First-principles data

tetragonal F2MnS2Sr2 in P-4m2, no. 115 by MS1 → largest spin moment on one atom 4.153 μB